Computed values

| Formula | Theory | Remark | Result |
|---|---|---|---|
| amorphous Al–Zr–Ta–Nb–O (12.7 at.% Al, 8 at.% Zr, 7 at.% Ta, 5.7 at.% Nb and 66.7 at.% O) | r2SCAN with HSE06's shift | a learned potential made the glass | calculated Tauc gap 4.52 eV; refractive index at 633 nm 2.039 |
| amorphous Hf–La–Ti–O (19 at.% Hf, 11.3 at.% La, 4.9 at.% Ti and 64.8 at.% O) | r2SCAN with HSE06's shift | a learned potential made the glass | calculated Tauc gap 4.67 eV; refractive index at 633 nm 2.062 |
| amorphous Hf–Si–Al–O–N (24.9 at.% Hf, 9 at.% Si, 2.2 at.% Al, 49.9 at.% O and 14.1 at.% N) | r2SCAN with HSE06's shift | a learned potential made the glass | calculated Tauc gap 4.20 eV; refractive index at 633 nm 2.100 |
| amorphous La–Nb–Ti–O (18.3 at.% La, 11.4 at.% Nb, 4.8 at.% Ti and 65.5 at.% O) | r2SCAN with HSE06's shift | a learned potential made the glass | calculated Tauc gap 4.64 eV; refractive index at 633 nm 2.086 |
| amorphous GeTeS (atomic ratio Ge:Te:S = 14:64:22) | r2SCAN with HSE06's shift | a learned potential made the glass; this method failed a lab check: Tauc gap, between like materials | calculated Tauc gap 0.816 eV |
| amorphous In82Zn12W6 oxide | r2SCAN with HSE06's shift | a learned potential made the glass | calculated Tauc gap 2.46 eV; refractive index at 633 nm 2.134 |
| amorphous GeTeS (atomic ratio Ge:Te:S = 32:53:15) | r2SCAN with HSE06's shift | a learned potential made the glass; this method failed a lab check: Tauc gap, between like materials | calculated Tauc gap 0.525 eV |
| amorphous Si–Mg–O–N (24.8 at.% Si, 19.5 at.% Mg, 29 at.% O and 26.7 at.% N) | r2SCAN with HSE06's shift | a learned potential made the glass | calculated Tauc gap 4.79 eV; refractive index at 633 nm 1.805 |
| amorphous Hf–Si–O (23.3 at.% Hf, 10 at.% Si and 66.7 at.% O) | r2SCAN with HSE06's shift | a learned potential made the glass | calculated Tauc gap 5.67 eV; refractive index at 633 nm 1.915 |
| amorphous Al–Si–O–N (22.4 at.% Al, 17.6 at.% Si, 42.6 at.% O and 17.4 at.% N) | r2SCAN with HSE06's shift | a learned potential made the glass | calculated Tauc gap 5.31 eV; refractive index at 633 nm 1.748 |
| amorphous Si–Al–O–N (24.9 at.% Si, 14.6 at.% Al, 38.1 at.% O and 22.4 at.% N) | r2SCAN with HSE06's shift | a learned potential made the glass | calculated Tauc gap 5.45 eV; refractive index at 633 nm 1.770 |
| amorphous Ti–Ge–Ta–O (12.1 at.% Ti, 10.5 at.% Ge, 9.2 at.% Ta and 68.2 at.% O) | r2SCAN with HSE06's shift | a learned potential made the glass | calculated Tauc gap 4.44 eV; refractive index at 633 nm 2.011 |